Calculated properties

With binary-encounter-Bethe (BEB) theory on G0W0 levels//ωB97X-D3(BJ), we obtain for gaseous CCl4 (name: carbon tetrachloride) (remark: not checked against measurements) an electron energy at the peak of the ionisation cross section of 70 eV.

Calculations on a C atom (bonded to 3 H and Ga; C-Ga 2.00 Å; one of 2 alike) of intact adsorbed GaMe3 on β-Si₃N₄ (101̄0) with surface densities of 4.5 nm⁻² for NH₂ and 4.5 nm⁻² for NH (θ = 0.76 nm⁻²) with PBEsol ΔSCF on r2SCAN+rVV10 geometries (remark: not checked against measurements) yield a C 1s core-level shift relative to C bonded to 3 H and Ga in gas-phase GaMe3 of -1.96 eV.

Calculations on *NH₂ → *NH + *H on the Si/Ti-terminated Ti₅Si₃(0001) facet with rev-vdW-DF2 (remark: the program warned about an electronic state) yield a N-H separation at the saddle point for the dissociating bond of 1.32 angstrom, an abs(ν_imag) at the TS, rigid slab of 1175 cm⁻¹, a transition-state net Bader charge of the adsorbate of -1.02 e and a ZPE correction to E_a,fwd of -0.16 eV.

With r2SCAN+rVV10, we obtain for an F atom (bonded to Si; F-Si 1.63 Å) of intact adsorbed SiF4 on bare (1̄11) surface of monoclinic HfO₂ (θ = 0.76 nm⁻²) (remark: at best metastable, as a reacted form is lower) a height relative to the topmost heavy atom of the surface before adsorption of 1.4 angstrom.

Calculations on substitutional strontium on the hafnium site paired with substitutional carbon on the oxygen site in hafnium zirconate (Pc) (polar orthorhombic phase, Hf and Zr in alternate (001) planes, charge -1, spin 1/2, on the O site with 2 Hf and 1 Zr at a mean 2.11 Å, about C1 symmetry, nucleus: Zr with 7 O at 2.05 to 2.30 Å, 3.55 Å from the atom with the most spin) with HSE06 (remark: the isotropic part lacks core polarization) yield a ⁹¹Zr anisotropic hyperfine coupling constant b (A∥ = a + 2b) of -1.28 MHz.

With HSE06, we obtain for an O vacancy with added NH near the interface of SiO2 on the polar faces of 4H-SiC (model 3) (0.8 Å into a-SiO₂ from interface 1, SiO₂/4H-SiC(0001) (Si face)) (remark: one site in one model; one charge is only metastable; the passivant doesn't stay bonded at the defect; this method missed its lab check) an E(0/-2) − E_V in terms of the 4H-SiC valence band edge of 3.46 eV.

With HSE06, we obtain for substitutional scandium on the silicon site paired with substitutional magnesium on the silicon site in 4H-carborundum (P6₃mc) (4H polytype, charge -1, spin 1, on the hexagonal site of Si and the quasi-cubic site of Si, about C1 symmetry, nucleus: C with 3 Si at 1.82 to 1.84 Å and 1 Mg at 2.06 Å, 3.24 Å from the atom with the most spin) (remark: the ground state is unsure) a smallest-magnitude principal value of the ¹³C hyperfine tensor of 2.01 MHz, a ¹³C hyperfine principal value A_2 (intermediate in magnitude) of 2.69 MHz, an A(¹³C) principal value (largest in magnitude) of 22.4 MHz and a core spin-polarisation contribution to the ¹³C Fermi contact term of -7.85 MHz.

Calculations on the band of the antisymmetric deformation of CH3 bonded to Si (6 modes per cell) at the reacting site before the step O-SiMe3* + SiCl4 → O-SiCl3* + SiMe3Cl (earlier: SiMe3(NMe2) binds at O-H and loses NMe2 as HNMe2) on hydroxylated (101) face of α-cristobalite SiO₂ with 4.9 OH nm⁻² present as single silanols (cell area 1.6 nm²) with PBEsol (remark: not checked against measurements; rough, from few k-points) yield an absolute IR intensity A per cell (E ∥ surface, both directions summed) of 6.3 km/mol.

With DD-PBE0 on HSE06 geometries, we obtain for substitutional chlorine on the oxygen site paired with substitutional aluminum on the zirconium site in baddeleyite (zirconium(IV) oxide) (charge +1, spin 1/2, on the O site with 3 Zr at a mean 2.09 Å, about C1 symmetry, nucleus: Al with 5 O at 1.81 to 2.04 Å and 1 Cl at 2.31 Å, part of the defect, 3.16 Å from the atom with the most spin) (remark: this charge is never the stable one) a ²⁷Al quadrupolar coupling constant of -4.15 MHz and a net spin within the atom's Voronoi cell of -0.001 electrons.

With ωB97M-V//ωB97X-D3(BJ), we obtain for the gas-phase abstraction Rh(Me-amd)(CO)2 + CH3 → Rh(CH3NC(CH3)NCH2)(CO)2 + CH4 (Me-amd: N,N'-dimethylacetamidinate) (remark: this method missed its lab check on transition metals' reaction enthalpies) an enthalpy of reaction at 298 K of -81.8 kJ/mol, a Gibbs free energy of reaction at 100 °C and 1 bar of -76.2 kJ/mol, a Gibbs free energy of reaction at 200 °C and 1 bar of -74.9 kJ/mol, a Gibbs free energy of reaction at 300 °C and 1 bar of -73.5 kJ/mol and a Gibbs free energy of reaction at 400 °C and 1 bar of -72.1 kJ/mol.

With RPBE//r2SCAN+rVV10, we obtain for the reaction BH3(g) → BH2* + H* (dissociative adsorption) at two bonded surface atoms (bare C and bare C) on otherwise hydrogen-terminated diamond(110) (1.07 nm² surface cell) (remark: r2SCAN+rVV10 missed its lab check on barriers) a barrier height referenced to the adsorbed state of 0.15 eV, an E_TS relative to separated reactants of -0.83 eV and a reverse activation energy of 1.52 eV.

Calculations on the Al-F complex (substitutional Al and off-center substitutional F on two Ru sites) in hexagonal elemental ruthenium (P6₃/mmc) (96-site supercell, pair separation 1.86 Å, lattice-site separation 2.65 Å, 2 common host neighbors, F coordinated by 2 Ru) with RPBE on rescaled r2SCAN geometries (remark: the same calculation in r2SCAN missed its lab check on indium's pairs in Cu and Ag; may include binding to the vacancy beside F; the interaction reaches far, so further shells and periodic images may matter) yield a binding energy E_b (positive values indicate an attractive interaction) of 0.730 eV.

With rev-vdW-DF2, we obtain for CH₃N(CH₂)CH₂* dissociating to CH₃NCH₂* + CH₂* on Al/Cu-terminated θ-CuAl₂ (101) (remark: not checked against measurements) a surface reaction energy ΔE, each adsorbate in its own cell of -0.29 eV.

With r2SCAN+rVV10, we obtain for an Al atom (in AlCl; bonded to Cl, and to 3 O of the surface) of the adsorbed product of the step O-H* + O-AlMeCl* → (O)2AlCl* + CH4 (earlier: AlMe2Cl monomer binds at O-H and loses Me as CH4) on hexagonal La₂O₃(0001) hydroxylated to 10.0 OH groups/nm² (θ = 0.83 nm⁻²) (remark: one of several forms of this termination; the surface is metastable, as it has a lower form; the product may have lower forms) an Al–Cl bond length of 2.15 angstrom, a shortest Al–O bond length to the surface of 1.74 angstrom, an Al-O bond length to surface (max) of 1.84 angstrom and a height relative to the topmost heavy atom of the surface before adsorption of 0.6 angstrom.

Calculations on the aqueous HF₂⁻ cleavage transition state of the Ge-Si bond in the GeH₂(SiH₃)-SiH₃ cluster model of SiGe (4 further explicit waters, etchant at 1 mol/L, direct path with no adduct; at this point: Ge-F forms, Ge-Si breaks and H transfer) with ωB97M-V/SMD//B3LYP-D4 yield a Wiberg bond index of the Ge–Si bond to the leaving group of 0.16, an IAO charge on the central Ge atom of 0.63 e, an IAO charge on the leaving Si of -0.04 e and a Wiberg bond order of the Ge–F bond being formed of 0.49.

Calculations on a platinum interstitial in cadmium(II) telluride with DD-RSH-CAM (remark: a lower state may be missing; this method missed its lab check on levels) yield a zero-phonon energy for electron capture at a centre of charge +1 of 1.43 eV, a lattice relaxation energy for electron capture by the +1 charge state of 0.22 eV, an average phonon energy ⟨ħω⟩ for electron trapping at a defect of charge +1 of 16 meV, a HR factor S, lower limit (e⁻ capture, charge state +1) of 14.2, a classical electron capture barrier for charge state +1 of 1.66 eV and a PL peak position for radiative electron capture by the +1 charge state of 1.21 eV.

With RPBE//rev-vdW-DF2, we obtain for the reaction Rh(acac)(cod)* → Rh(CH3C(O)CHC(CH2)O)(cod)* + H* on Rh(111) precovered with 7.6 O per nm² (1.57 nm² cell, acac: acetylacetonate, cod: 1,5-cyclooctadiene) (remark: the layer has a lower arrangement that the search missed; the layer rearranges into a higher form than its reference, and a lower one may exist; the search may have missed a lower arrangement of the layer) a ΔΔE_TS (covered − clean, each vs. gas phase) of 1.83 eV.

Calculations on a Zn atom (neighbours O at 1.92, 2.06 and 2.13 Å; H at 1.56 Å; nearest metal Ga at 2.93 Å; 1.56 Å from the defect) at interstitial H (charge -1; as H on metal; nearest metals Zn at 1.6 Å, In at 2.4 Å, Ga at 2.9 Å, In at 3.0 Å and In at 3.0 Å) in amorphous In-Ga-Zn oxide (In:Ga:Zn = 4:1:1) with LAK ΔSCF on r2SCAN geometries (remark: not checked against measurements; a learned potential made the glass; usually not the lowest form at this charge; without the cell's charged background, about 0.2 eV higher per unit of positive charge) yield a Zn 2p BE shift vs. mean Zn BE of the defect-free film of -0.18 eV.

With PBEsol on HSE06 geometries, we obtain for a vanadium interstitial in germanium (at the measured lattice, charge +1, spin 2, about Td symmetry, nucleus: V with 10 Ge at 2.57 to 2.87 Å, part of the defect and with the most spin) (remark: not checked against measurements; not a gapped ground state in this method) a C_Q(⁵¹V) of 0.00 MHz.

With ωB97X-D3(BJ), we obtain for the gas-phase addition MoO2(acac)2 + HI → MoO(acac)2(OH)I (acac: acetylacetonate) a H···I separation in the product after cleavage of this bond of 3.46 angstrom, a MBO of the broken H–I bond in the product of 0.00, a d(Mo–I) of the new bond in the product of 2.70 angstrom, a Mayer bond order between the newly bonded Mo and I atoms in the product of 1.14, a d(H–O) of the new bond in the product of 0.97 angstrom and a Mayer bond order between the newly bonded H and O atoms in the product of 0.91.

Calculations on the reaction O-ZnMe* + H2O → O-Zn(OH)* + CH4 (co-reactant's ligand exchange; following O-H* + ZnMe2 → O-ZnMe* + CH4; the grafted Zn is bonded to one O and two OH of the surface) on hydroxylated β-Ga2O3(010), with 5.8 terminal OH and 5.8 bridging OH per nm² (1.37 nm² cell) with r2SCAN+rVV10 yield a d(Zn-O) of the new bond, product of 1.96 angstrom.

Calculations on the Si-C pair (Si on Mo's site and interstitial C) in Mo (Im-3m) (108-site supercell, 1.82 Å apart, sharing no host neighbours, C beside 5 Mo) with r2SCAN yield a relaxation volume change ΔV_rel on pairing of -2.2 Å^3, a max. displacement of a matrix atom of 0.26 angstrom, a QTAIM atomic charge q(Si) of 0.38 e, a shortest silicon-molybdenum distance of 2.56 angstrom, an off-center displacement of Si of 0.40 angstrom and a QTAIM atomic charge q(C) of -1.90 e.

Calculations on a Si vacancy with added 2 H near the interface of Si2N2O on Si(001) (3.5 Å into the Si from interface 1) with r2SCAN (remark: one site in one model; shallow levels aren't counted; includes a wider rearrangement of the stack; a broken-symmetry spin state) yield an equilibrium charge state at E_F = E_VBM of Si of 1 e and a stable charge state with the Fermi level at the conduction band minimum of Si of 0.00 e.

Calculations on the reaction 2 Ni(iPr-amd)2(g) + 1/2 Si2Cl6(g) + 15/2 H2(g) → Ni2Si(s) + 4 CH3CH(CH3)NCHCH3(g) + 4 CH3CHCH2(g) + 3 HCl(g) + 4 NH3(g) (iPr-amd: N,N'-diisopropylacetamidinate) with r2SCAN+rVV10//rev-vdW-DF2 (remark: this method missed its lab check, putting depositions too far uphill) yield an electronic energy of reaction of 0.17 eV, a free energy change of the reaction at 200 °C, 1 bar of each gas of -4.76 eV, a free energy change of the reaction at 300 °C, 1 bar of each gas of -5.87 eV and a free energy change of the reaction at 400 °C, 1 bar of each gas of -6.94 eV.

With r2SCAN-D4/SMD//B3LYP-D4 with 12 explicit outer waters, we obtain for the aqueous equilibrium [Pb(C2H5O7P2)(H2O)3]⁻ ⇌ [Pb(C2H4O7P2)(H2O)]²⁻ + 2 H2O + H⁺ (ligand, in any protonation state: 1-hydroxyethane-1,1-diphosphonate) (remark: the same calculation in ωB97M-V/SMD missed its lab check; the method's mean absolute error on like measurements is 2.6 log units) a pKa value at 25 °C of 1.7.

Calculations on the reaction PCl3(g) → PCl2* + Cl* (dissociative adsorption) at neighbouring atoms of two dimers in one row (bare Si and bare Si) on otherwise H-covered Si(001)-2×1 (2.36 nm² cell) with r2SCAN+rVV10 yield a zero-point vibrational contribution to the activation energy out of the adsorbed precursor state of -0.01 eV, a zero-point vibrational contribution to the energy of the activated complex, relative to the separated reactants of 0.02 eV, a change in zero-point energy on adsorption, before reaction of 0.03 eV and a change in zero-point energy from the separated reactants to the product of 0.04 eV.

With LAK on r2SCAN geometries, we obtain for a Zn atom (bonded to 4 O; to 5 O without the defect; 2.44 Å from the defect) at interstitial H (charge +1; as a hydroxyl; nearest metals Zn at 2.4 Å, Zn at 2.5 Å, Zn at 2.5 Å, Zn at 2.6 Å and Zn at 2.6 Å) in amorphous In-Zn oxide (In:Zn = 1:5) (remark: such values missed their lab check; a learned potential made the glass; includes a lasting rearrangement of the glass) a C_Q (e²qQ/h) of ⁶⁷Zn of 20.3 MHz.

Calculations on wurtzite-structure Al₀.₇₅Sc₀.₂₅N with 6.25% cation-site occupancy by hafnium and 2.08% charge-compensating metal-site vacancies ((0001) thin film, in-plane biaxial strain -2%, one Al₃₂Sc₁₂Hf₃N₄₈ quasirandom supercell, homogeneous ferroelectric switching along the path through the planar h-BN-like configuration) with r2SCAN+rVV10 (remark: not checked against measurements) yield a ΔE_sw (switching barrier) of 320.1 meV per formula unit, an energy difference between the reversed and initial states at fixed dopant positions of 9.7 meV per formula unit and a spontaneous polarisation along c, taken as half the switched charge of 115.1 μC cm⁻².

With DD-PBE0 on HSE06 geometries, we obtain for a nitrogen vacancy paired with substitutional gallium on the aluminum site in aluminium nitride (q = 0, S = 1/2, approximately C1 symmetry) a sum of Al atomic spin populations of 0.43 electrons, a sum of Ga atomic spin populations of 0.26 electrons and a sum of N atomic spin populations of 0.31 electrons.

Calculations on polar orthorhombic (Pca21) HfO2 with S on 3.12% of the anion sites (stress-free, Hf32O62S2 cell) with LDA (remark: not checked against measurements) yield a Hill bulk modulus, B_H of 228 GPa and an isotropic aggregate shear modulus, (G_V + G_R)/2 of 111 GPa.

Calculations on a hydrogen interstitial paired with substitutional nitrogen on the arsenic site in gallium monoarsenide (overall spin moment 0 μB when the defect charge is +1, 1 μB when it is 0) with HISS yield a configuration coordinate displacement ΔQ for the +1/0 transition of 3.93 amu^½ Å and a largest shift in atomic position between the relaxed +1 and 0 charge states of 0.43 angstrom.

With r2SCAN, we obtain for amorphous In-Sn-Zn oxide (In:Sn:Zn = 1:1:1) (remark: a learned potential made the glass; this method missed its lab check) a density of 6.49 g/cm³.